Q: What does HSE06 give for O on N's site in BN (F-43m) (in its lowest form at each charge) (remark: not checked against measurements)?
A: The (-/+) thermodynamic transition level above the valence band edge is 5.45 eV, the pressure coefficient of ε(+1/-1) − EV is 13 meV/GPa and the pressure coefficient of the energy separation from the (+1/-1) level up to the CBM is -10 meV/GPa.

Q: What does r2SCAN+rVV10 with HSE06 band edges give for an Asᵢ center in 1T-HfS₂ (remark: a lower state may be missing; the guest may have taken a host atom's site; not converged with the cell's size; a charge may not be stable)?
A: The (+/3+) thermodynamic transition level above the valence band edge is 1.44 eV and the (+/3+) thermodynamic transition level below the conduction band edge is 0.42 eV.

Task: estimate the HSE06 result for a B_Hf center in o-HfO₂ (Pca2₁) (remark: a charge may not be stable; the carriers may be the host's own; the host's gap may be too narrow; not checked against measurements).
Answer: (2+/3+) thermodynamic transition level above the valence band edge 0.71 eV, (2+/3+) thermodynamic transition level below the conduction band edge 5.37 eV, (+/2+) thermodynamic transition level above the valence band edge 0.76 eV and (+/2+) thermodynamic transition level below the conduction band edge 5.31 eV

Task: estimate the G₀W₀@r2SCAN + r2SCAN+rVV10 relaxation energies result for a B_Se center in 2H-WSe₂ (remark: not converged with the cell's size; not checked against measurements).
Answer: acceptor ionization energy (-/0) 0.30 eV

Q: What does G₀W₀@r2SCAN + r2SCAN relaxation energies give for an As_N center in alpha-Si₃N₄ (P31c) (6c site, 3-fold coordinated by silicon, average site–Si distance 1.73 Å) (remark: a charge may not be stable; an unsure finite-size correction; the carriers may be the host's own; the host's gap may be too narrow; not converged with the cell's size; not checked against measurements)?
A: The (2+/4+) thermodynamic transition level above the valence band edge is 0.04 eV.

Q: What does HSE06 give for substitutional Fe on the Mo site in freestanding 2H-MoSe₂ monolayer (remark: such values missed their lab check)?
A: The (+/2+) thermodynamic transition level above the valence band edge is -0.51 eV, the (+/2+) thermodynamic transition level below the conduction band edge is 2.48 eV, the (+2/+1) transition level referenced to vacuum is -6.23 eV, the (0/+) thermodynamic transition level above the valence band edge is 0.40 eV, the donor ionization energy (0/+) is 1.58 eV and the (+1/0) transition level referenced to vacuum is -5.33 eV.

Q: What does PBEsol on r2SCAN geometries give for an additional La atom in F-doped silica glass (SiOF) with 7% F (averaged over cells with only the lowest-energy site of each counted) (remark: not checked against measurements; the glass is a bond-switching model)?
A: The (+/3+) thermodynamic transition level above the valence band edge is 1.95 eV and the (0/+) thermodynamic transition level above the valence band edge is 4.88 eV.

Q: What does HSE06 + a hydrogenic model with r2SCAN's band mass give for a Naᵢ center in monoclinic ordered In₀.₁₂₅Al₀.₈₇₅N (Cm) (ordered alloy) (remark: a lower state may be missing; the host's gap may be too narrow; this method missed its lab check)?
A: The (0/+) thermodynamic transition level above the valence band edge is 4.50 eV and the donor ionization energy (0/+) is 0.05 eV.

Q: What does G₀W₀@r2SCAN + r2SCAN relaxation energies give for a Sn_Cu center in cubic Cu₂O (Pn3̄m) (remark: spin-orbit coupling matters here, and is left out; a charge may not be stable; the carriers probably lie mostly on the host's atoms; not converged with the cell's size; not checked against measurements)?
A: The acceptor ionization energy (-/0) is 1.63 eV.

Q: What does r2SCAN+rVV10 give for a vacancy of Sn in free-standing monolayer SnSe (puckered) (remark: the carrier is lower when delocalised; an unsure charge correction; such values missed their lab check)?
A: The (0/2+) thermodynamic transition level above the valence band edge is -0.33 eV, the (0/2+) thermodynamic transition level below the conduction band edge is 1.71 eV and the (+2/0) transition level referenced to vacuum is -4.98 eV.

Q: What does DD-RSH-CAM give for an As_N center in InN (remark: an unsure finite-size correction; not converged with the cell's size; a charge may not be stable; this method missed its lab check)?
A: The (+/2+) thermodynamic transition level above the valence band edge is 0.01 eV and the (+/2+) thermodynamic transition level below the conduction band edge is 0.67 eV.

Q: What does DD-r2SCAN give for a N_O center in theta-Al₂O₃ (C2/m) (most stable configuration of each charge state) (remark: its two charges lie on unlike sites or axes; not checked against measurements)?
A: The acceptor ionization energy (-/0) is 3.97 eV, the pressure coefficient of ε(0/-1) − EV is 6 meV/GPa and the pressure coefficient of the energy separation from the (0/-1) level up to the CBM is 39 meV/GPa.

Task: estimate the G₀W₀@r2SCAN + r2SCAN relaxation energies result for S on F's site in α-AlF3 (R-3c) (remark: an unsure finite-size correction; the carriers may be the host's own; a charge may not be stable; the host's gap may be too narrow; not converged with the cell's size; not checked against measurements).
Answer: (4+/5+) thermodynamic transition level above the valence band edge 2.54 eV

Q: What does HSE06 give for K on Si's site in 4H-SiC (P63mc) (on the 2a site with 4 C neighbours at a mean 1.88 Å) (remark: the host's gap may be too narrow)?
A: The (0/+) thermodynamic transition level above the valence band edge is 1.15 eV, the donor ionization energy (0/+) is 1.99 eV, the acceptor ionization energy (-/0) is 1.54 eV, the (-/0) thermodynamic transition level below the conduction band edge is 1.60 eV, the (2-/-) thermodynamic transition level above the valence band edge is 2.12 eV and the (2-/-) thermodynamic transition level below the conduction band edge is 1.02 eV.

Task: estimate the HSE06 result for a Pt_Ga center in GaAs (remark: spin-orbit coupling matters here, and is left out; less sure for a partly filled d or f shell; a charge may not be stable).
Answer: (2-/-) thermodynamic transition level above the valence band edge 1.17 eV and (2-/-) thermodynamic transition level below the conduction band edge 0.18 eV

Q: What does r2SCAN with HSE06 band edges give for a B_N center in sinoite (Si₂ON₂) (remark: a charge may not be stable; the host's gap may be too narrow)?
A: The (+/2+) thermodynamic transition level above the valence band edge is 0.61 eV, the (+/2+) thermodynamic transition level below the conduction band edge is 6.00 eV, the (0/+) thermodynamic transition level above the valence band edge is 0.66 eV and the donor ionization energy (0/+) is 5.95 eV.

Task: estimate the r2SCAN with HSE06 band edges result for interstitial As in wurtzite ZnO (P63mc) (remark: a lower state may be missing; the host's gap may be too narrow).
Answer: (0/+) thermodynamic transition level above the valence band edge 2.00 eV and donor ionization energy (0/+) 0.54 eV

Q: What does r2SCAN give for interstitial O in amorphous In-Ga-Zn oxide (In:Ga:Zn = 1:4:1) (at a site where it rests at charge 0 as a peroxide ion, with O bonded to Ga at 2.03 Å, Ga at 2.10 Å, and O bonded to Zn at 2.03 Å, In at 2.17 Å, In at 2.25 Å) (remark: a learned potential made the glass; not checked against measurements, and a related check on crystals missed; one site in one model)?
A: The (2-/0) thermodynamic transition level above the valence band edge is 0.49 eV.

Task: estimate the r2SCAN with HSE06 band edges + a hydrogenic model with r2SCAN's band mass result for Be on Ge's site in zinc-blende GeSi (F-43m).
Answer: acceptor ionization energy (-/0) 0.03 eV, (-/0) thermodynamic transition level below the conduction band edge 1.06 eV, (2-/-) thermodynamic transition level above the valence band edge 0.13 eV and (2-/-) thermodynamic transition level below the conduction band edge 0.96 eV

Task: estimate the HSE06 result for S at the Sn site of monolayer SnS in its puckered, phosphorene-type phase (free-standing) (remark: the same atoms are lower as another defect; one charge is never the lowest in HSE06 (negative U); such values missed their lab check).
Answer: (0/+) thermodynamic transition level above the valence band edge 0.15 eV, donor ionization energy (0/+) 2.08 eV, (+1/0) transition level referenced to vacuum -5.06 eV, acceptor ionization energy (-/0) 1.16 eV, (-/0) thermodynamic transition level below the conduction band edge 1.07 eV and (0/-1) transition level referenced to vacuum -4.05 eV

Task: estimate the r2SCAN result for Mo on Ga's site in wurtzite GaN (P63mc) (in its lowest form at each charge) (remark: not checked against measurements).
Answer: (+/2+) thermodynamic transition level above the valence band edge 0.81 eV, pressure coefficient of ε(+2/+1) − EV -6 meV/GPa and pressure coefficient of the energy separation from the (+2/+1) level up to the CBM 41 meV/GPa

Task: estimate the r2SCAN with HSE06 band edges result for a Moᵢ center in monoclinic ordered Sc₀.₁₂₅Al₀.₈₇₅N (Cm) (ordered alloy) (remark: a lower state may be missing; less sure for a partly filled d or f shell; the host's gap may be too narrow).
Answer: (0/+) thermodynamic transition level above the valence band edge 4.06 eV and donor ionization energy (0/+) 1.28 eV

Task: estimate the HSE06 result for a Zr_Y center in rhombohedral YOF (remark: less sure for a partly filled d or f shell; the host's gap may be too narrow; this method missed its lab check).
Answer: (0/+) thermodynamic transition level above the valence band edge 5.57 eV and donor ionization energy (0/+) 1.06 eV

Task: estimate the r2SCAN+rVV10 result for an adatom of F on free-standing monolayer phosphorene (remark: such values missed their lab check).
Answer: (0/+) thermodynamic transition level above the valence band edge 0.18 eV, donor ionization energy (0/+) 0.85 eV, (+1/0) transition level referenced to vacuum -5.01 eV, acceptor ionization energy (-/0) 0.95 eV, (-/0) thermodynamic transition level below the conduction band edge 0.08 eV and (0/-1) transition level referenced to vacuum -4.25 eV

Q: What does r2SCAN+rVV10 with HSE06 band edges give for a Fe_W center in tungstenite (WS₂) (P6₃/mmc) (remark: less sure for a partly filled d or f shell; a charge may not be stable; this method missed its lab check)?
A: The (0/+) thermodynamic transition level above the valence band edge is 0.10 eV, the donor ionization energy (0/+) is 1.48 eV, the (2-/-) thermodynamic transition level above the valence band edge is 1.35 eV, the (2-/-) thermodynamic transition level below the conduction band edge is 0.23 eV, the (3-/2-) thermodynamic transition level above the valence band edge is 1.54 eV and the (3-/2-) thermodynamic transition level below the conduction band edge is 0.04 eV.

Q: What does r2SCAN give for an Cu atom dissolved interstitially in amorphous SiOCN with 11% H content (averaged over cells with only the lowest-energy site of each counted) (remark: not checked against measurements; the glass is a bond-switching model; inside a band)?
A: The (+/2+) thermodynamic transition level above the valence band edge is -0.36 eV.

Q: What does HSE06 give for a Zr_Sc center in cubic Sc₂O₃ (Ia3̄) (most stable configuration of each charge state) (remark: not checked against measurements)?
A: The (-/+) thermodynamic transition level above the valence band edge is 5.22 eV, the pressure coefficient of ε(+1/-1) − EV is 14 meV/GPa and the pressure coefficient of the energy separation from the (+1/-1) level up to the CBM is -6 meV/GPa.

Task: estimate the r2SCAN result for C on O's site in α-quartz SiO2 (P3221) (in its lowest form at each charge) (remark: not checked against measurements).
Answer: (2-/-) thermodynamic transition level above the valence band edge 4.80 eV, pressure coefficient of ε(-1/-2) − EV -28 meV/GPa and pressure coefficient of the energy separation from the (-1/-2) level up to the CBM 121 meV/GPa

Q: What does r2SCAN with HSE06 band edges give for a Pb_Ga center in α-Ga₂O₃ (remark: spin-orbit coupling matters here, and is left out; a charge may not be stable; the host's gap may be too narrow; this method missed its lab check)?
A: The (0/+) thermodynamic transition level above the valence band edge is 3.58 eV, the donor ionization energy (0/+) is 1.06 eV, the acceptor ionization energy (-/0) is 3.63 eV and the (-/0) thermodynamic transition level below the conduction band edge is 1.01 eV.

Task: estimate the DD-r2SCAN result for a Fe_Si center in Si (most stable configuration of each charge state) (remark: the spin is unsure).
Answer: acceptor ionization energy (-/0) 0.44 eV, pressure coefficient of ε(0/-1) − EV 6 meV/GPa and pressure coefficient of the energy separation from the (0/-1) level up to the CBM -23 meV/GPa

Q: What does HSE06 give for a N_O center in monoclinic ZrO₂ (P2₁/c) (most stable configuration of each charge state) (remark: its two charges lie on unlike sites or axes; not checked against measurements)?
A: The (-/2+) thermodynamic transition level above the valence band edge is 1.84 eV, the pressure coefficient of ε(+2/-1) − EV is -3 meV/GPa and the pressure coefficient of the energy separation from the (+2/-1) level up to the CBM is 0 meV/GPa.

Q: What does r2SCAN give for a Pt_Hf center in monoclinic ordered Hf₀.₅Zr₀.₅O₂ (Pc) (total magnetic moment 0 μB for q = -2 and 1 μB for q = -3, metastable configuration at q = -2) (remark: it has rearranged away from the named sites; one charge is never the lowest (negative U); this method missed its lab check)?
A: The (3-/2-) thermodynamic transition level above the valence band edge is 3.24 eV and the (3-/2-) thermodynamic transition level below the conduction band edge is 1.22 eV.